When Sc4PdAg2Ga [R-3m] is calculated with MACE-MPA-0 (machine-learned potential), the Voigt–Reuss–Hill shear modulus is 33.22 GPa, the isotropic Young's modulus in the Voigt–Reuss–Hill (VRH) scheme is 86.56 GPa, the elastic constant C11 is 124.3 GPa, the elastic constant C12 is 52.14 GPa, the elastic constant C13 is 43.30 GPa and the elastic constant C33 is 132.5 GPa.
We ran LDA on Sc2SSe2 [Immm] and found that its calculated smallest valence-to-conduction band gap at the same k-point is 0.892 eV.
When MnCoP [P-62m] (on the lattice of MnRhP) is calculated with HSE, the calculated band-gap energy is 0.00 eV.
We ran LDA on ScRh2CoB [P4/mmm] and found that its calculated band-gap energy is 0.00 eV.
When Ba4Pt [Pm-3m] ((001) in-plane biaxial strain of -0.75%) is calculated with optB88-vdW, the N(E) within ~0.2 eV of E_F is 0.773 states/eV per atom.
When Ag2CdZn3Ga2S8 [P1] (+3% uniaxial strain along [010], other dimensions held) is calculated with r²SCAN, the avg. NN distance r_NN is 2.356 angstrom, the shortest Cd–neighbor distance in the first coordination shell is 2.537 angstrom and the maximum distance from Cd to its first-shell neighbors is 2.563 angstrom.
We ran GGA-PBEsol on MgCd2Hg2S5 [R3m] (P = 6 GPa) and found that its cell volume per atom is 22.7 A^3/atom.
When Ag2ZnSi2 [C2/m] is calculated with r²SCAN, the E_form is 0.30 eV atom⁻¹.